First-principles data

compound, space group, case, functional, remark, result
Ta(CH3OH)(CH3O)2N* → Ta(CH3O)2N* + CH3OH* on the N-terminated ε-TaN(10-11) surface, -, -, rev-vdW-DF2, "the barrier may be too low, as DFT didn't follow the whole path", "d(Ta–O) at the transition state for the bond being cleaved 3.16 Å; absolute value of the transition-state imaginary frequency, frozen slab 48 cm⁻¹; net adsorbate charge at the transition state from Bader analysis -0.38 e; ΔZPE‡ (forward) -0.04 eV"
AlAs, F-43m, "interstitial Zn at the As core of the 30° Shockley partial, Burgers vector 1/6⟨112⟩, line along ⟨110⟩, glide plane (111), core structure: glide set, with its core atoms paired along the line, one defect per 16.1 Å of line", r2SCAN meta-GGA, this method missed its lab check in Si, binding energy to the dislocation (positive = attractive) at a Fermi level 0.69 eV above the VBM 2.02 eV; binding energy to the dislocation (positive = attractive) at a Fermi level 1.05 eV above the VBM 2.74 eV
"a-Si2N2O slab carrying 1.7 NH2, 3.4 OH and 3.4 NH per nm² of surface", -, "etch step (*N)(*O)2Si(NH2) + HCl(g) → (*N)(*O)2SiCl + NH3(g) (HCl replacing NH2), fourfold-coordinated Si, initially 1.63/1.64 Å from its O neighbors and 1.71/1.72 Å from its N neighbors, 1.71 Å bond dissociates, 1.18 nm² simulation cell", r2SCAN+rVV10, "one patch of a glass that a learned potential made; one site of one small amorphous model; the saddle covers only a later part of the step; the surface is metastable, as it has a lower form", Si-Cl distance at the transition state (a bond that the reaction forms) 2.26 Å; N-H distance at the transition state (a bond that the reaction forms) 1.02 Å; chlorine–hydrogen separation in the transition state for the bond that breaks 2.90 Å; silicon–nitrogen separation in the transition state for the bond that breaks 2.09 Å
H/Ge(110) at a coverage of one H on every top-layer Ge atom, -, "etch step (*Ge)(*GeH)2Ge• + SF4(g) → (*Ge)(*GeH)2GeF + SF3(g) (the dangling bond taking F from SF4), lateral cell size: 1.36 nm²", transition-state theory on RPBE//r2SCAN+rVV10, r2SCAN+rVV10 missed its lab check on barriers; semilocal DFT tends to lower or remove radicals' barriers, "log10 reaction rate (s⁻¹ per free site, from gas, 1 Torr, 25 °C) -10.6; log10 reaction rate (s⁻¹ per free site, from gas, 1 Torr, 250 °C) -5.3; log10 reaction rate (s⁻¹ per free site, from gas, 1 Torr, 600 °C) -2.2"
a-Ga-Zn-O (cation ratio Ga:Zn = 1:1), -, "O atom (bonded to 2 Ga and 1 Zn; 2.89 Å from the defect) at an O vacancy (charge 0; the missing O was bonded to 1 Ga and 2 Zn; nearest metals Zn at 1.4 Å, Ga at 1.7 Å, Zn at 1.9 Å, Ga at 3.1 Å and Ga at 3.4 Å)", HSE06 on r2SCAN geometries, such values missed their lab check; a learned potential made the glass, ¹⁷O quadrupole coupling C_Q (eQV_zz/h) 4.85 MHz
a-Ga-Zn-O (cation ratio Ga:Zn = 2:1), -, "O atom (bonded to 2 Ga and 1 Zn at 1.83 to 1.94 Å) (the lower in coupling of 2 such), quenched structure 4, no defects", HSE06 on r2SCAN geometries, such values missed their lab check; a learned potential made the glass, ¹⁷O quadrupole coupling C_Q (eQV_zz/h) 5.06 MHz
adlayer of MeCp on Si-terminated HfSi(210) (axes b < c < a), -, periodic surface cell of 2.14 square nanometres, r2SCAN+rVV10//rev-vdW-DF2, "not checked against measurements; a forced packing, past saturation", "mean formation energy per adsorbate at 4.2 per nm², against CH4(g) and H2(g) 6.78 eV"
NH3* → NH2* + H* on Al/Ni-terminated NiAl(110) with 6.4 preadsorbed NH per nm², -, periodic surface cell of 0.94 square nanometres, RPBE//rev-vdW-DF2, -, "E_a of the reverse step, with the products adsorbed apart as the reference 1.05 eV; TS energy vs. gas-phase reactant 0.92 eV; transition-state destabilisation relative to the clean surface, both energies referenced to the gas (positive = less stable) 0.14 eV"
polar orthorhombic (Pca21) ZrO2 with Ge on 3.12% of the cation sites and Sn on 3.12% of the cation sites, -, "stress-free, one quasi-random Zr30GeSnO64 cell, uniform polarization reversal through the tetragonal structure", r2SCAN+rVV10, -, V/N_cation at the transition state 34.02 Å³; calculated bandgap (at the transition state) 4.32 eV
ferroelectric Pca2_1 Hf0.5Zr0.5O2(001) film sandwiched between Ti-terminated TiN(111) electrodes under short-circuit conditions, -, "8 cation planes thick, ordered alloy, rock-salt TiN strained to fit the film, single domain, polarization counted from cubic fluorite, with Si in place of all the outermost cations at its top interface, polarized away from the top interface", PBEsol on r2SCAN+rVV10 geometries, not checked against measurements; an interface reacted; the film became distorted at an interface; the reference film became distorted at an interface, change in electron barrier height at the top interface relative to the stoichiometric interface 0.59 eV
ordered In0.25Al0.75P, "P-43m, #215", "K_In center, alloy with an ordered atomic arrangement", HSE06 hybrid DFT, -, "nearest-neighbour distance d_NN of K (neighbour: P), charge -1 2.75 Å; off-centre displacement of the K atom at charge -1 0.47 Å; nearest-neighbour distance d_NN of K (neighbour: P), charge -2 2.80 Å; off-centre displacement of the K atom at charge -2 0.07 Å"
interstitial H near the interface of amorphous Al2O3 on ZnO(11-20), -, "2.3 Å into the ZnO from interface 1, bonded to 1 O at charge +1, bonded to 2 Zn at charge -1, Fermi level at the VBM of ZnO, against H2 molecules", r2SCAN meta-GGA, one site in one model; not checked against measurements, E_form(q = +1) -1.66 eV; E_form(q = 0) 2.38 eV; E_form(q = -1) 3.07 eV